Simulation summary

With r2SCAN meta-GGA, we obtain for NiPd14Ag (space group Amm2) a plasma energy of 4.77 eV, a root mean square (RMS) electron velocity on the Fermi surface of 3.63 ×10⁵ m/s, a ρ·λ of 10.1 ×10⁻¹⁶ Ω m², a lowest free-carrier plasma energy of 3.94 eV, a maximum plasma frequency of 5.27 eV and a ρλ product along the best axis of 8.41 ×10⁻¹⁶ Ω m².
With r2SCAN meta-GGA, we obtain for SrAu5Ga2 (space group Immm) a plasma energy of 5.24 eV, a root mean square (RMS) electron velocity on the Fermi surface of 7.80 ×10⁵ m/s, a ρ·λ of 14.7 ×10⁻¹⁶ Ω m², a lowest free-carrier plasma energy of 4.65 eV, a maximum plasma frequency of 5.63 eV and a ρλ product along the best axis of 12.5 ×10⁻¹⁶ Ω m².
With r2SCAN meta-GGA, we obtain for La15Mg4Al (space group P4/mmm) a plasma energy of 2.29 eV, a root mean square (RMS) electron velocity on the Fermi surface of 2.42 ×10⁵ m/s, a ρ·λ of 24.8 ×10⁻¹⁶ Ω m², a lowest free-carrier plasma energy of 2.12 eV, a maximum plasma frequency of 2.38 eV and a ρλ product along the best axis of 23.1 ×10⁻¹⁶ Ω m².
With r2SCAN meta-GGA, we obtain for Ca6ZnGa3 (space group P21/m) a plasma energy of 1.52 eV, a root mean square (RMS) electron velocity on the Fermi surface of 2.74 ×10⁵ m/s, a ρ·λ of 61.2 ×10⁻¹⁶ Ω m², a lowest free-carrier plasma energy of 1.10 eV, a maximum plasma frequency of 1.89 eV and a ρλ product along the best axis of 40.2 ×10⁻¹⁶ Ω m².
With r2SCAN+rVV10, we obtain for Ru2I3Br3 (space group Pm) a plasma energy of 0.38 eV, a root mean square (RMS) electron velocity on the Fermi surface of 1.13 ×10⁵ m/s, a ρ·λ of 467 ×10⁻¹⁶ Ω m², a lowest free-carrier plasma energy of 0.34 eV, a maximum plasma frequency of 0.40 eV and a ρλ product along the best axis of 385 ×10⁻¹⁶ Ω m².
Calculations on Mg5Pd6In (space group Immm) with r2SCAN meta-GGA yield a plasma energy of 6.45 eV, a root mean square (RMS) electron velocity on the Fermi surface of 8.32 ×10⁵ m/s, a ρ·λ of 10.4 ×10⁻¹⁶ Ω m², a lowest free-carrier plasma energy of 5.77 eV, a maximum plasma frequency of 7.01 eV and a ρλ product along the best axis of 9.21 ×10⁻¹⁶ Ω m².
Calculations on MgZr4Pd (space group P4/mmm) with r2SCAN meta-GGA yield a plasma energy of 3.21 eV, a root mean square (RMS) electron velocity on the Fermi surface of 3.29 ×10⁵ m/s, a ρ·λ of 17.0 ×10⁻¹⁶ Ω m², a lowest free-carrier plasma energy of 2.59 eV, a maximum plasma frequency of 3.48 eV and a ρλ product along the best axis of 14.1 ×10⁻¹⁶ Ω m².
With r2SCAN meta-GGA, we obtain for VNi2Ir (space group I-4m2) a plasma energy of 4.25 eV, a root mean square (RMS) electron velocity on the Fermi surface of 3.31 ×10⁵ m/s, a ρ·λ of 10.4 ×10⁻¹⁶ Ω m², a lowest free-carrier plasma energy of 3.85 eV, a maximum plasma frequency of 4.94 eV and a ρλ product along the best axis of 7.53 ×10⁻¹⁶ Ω m².
With r2SCAN meta-GGA, we obtain for Sr2Rh3IrSn4 (space group P-4m2) a plasma energy of 3.61 eV, a root mean square (RMS) electron velocity on the Fermi surface of 4.86 ×10⁵ m/s, a ρ·λ of 19.5 ×10⁻¹⁶ Ω m², a lowest free-carrier plasma energy of 2.20 eV, a maximum plasma frequency of 4.14 eV and a ρλ product along the best axis of 14.8 ×10⁻¹⁶ Ω m².
Calculations on Fe6NiPt12 (space group R-3) with r2SCAN meta-GGA yield a plasma energy of 3.90 eV, a root mean square (RMS) electron velocity on the Fermi surface of 3.20 ×10⁵ m/s, a ρ·λ of 15.1 ×10⁻¹⁶ Ω m², a lowest free-carrier plasma energy of 3.88 eV, a maximum plasma frequency of 3.95 eV and a ρλ product along the best axis of 13.9 ×10⁻¹⁶ Ω m².
With r2SCAN meta-GGA, we obtain for Hf3Ti4Sn2 (space group C2/m) a plasma energy of 1.54 eV, a root mean square (RMS) electron velocity on the Fermi surface of 1.80 ×10⁵ m/s, a ρ·λ of 40.4 ×10⁻¹⁶ Ω m², a lowest free-carrier plasma energy of 1.14 eV, a maximum plasma frequency of 1.76 eV and a ρλ product along the best axis of 32.0 ×10⁻¹⁶ Ω m².
With r2SCAN meta-GGA, we obtain for AuZn3 (space group P6_3/mmc) a plasma energy of 6.88 eV, a root mean square (RMS) electron velocity on the Fermi surface of 12.4 ×10⁵ m/s, a ρ·λ of 13.2 ×10⁻¹⁶ Ω m², a lowest free-carrier plasma energy of 5.23 eV, a maximum plasma frequency of 7.57 eV and a ρλ product along the best axis of 11.3 ×10⁻¹⁶ Ω m².